First-principles data

DD-PBE0 on HSE06 geometries predicts that V_{Si}–C_{Si} in diamond cubic Si (charge +1, spin 1/2, about C3v symmetry, nucleus: Si with 3 Si at 2.34 to 2.37 Å, 4.34 Å from the atom with the most spin, mean of 3 alike) (remark: sensitive to the k-mesh; rough, as it's sensitive to the k-mesh; the isotropic part lacks core polarization) has a ²⁹Si Fermi contact term of -4.69 MHz and a b(²⁹Si) (A∥ = a + 2b) of -1.45 MHz.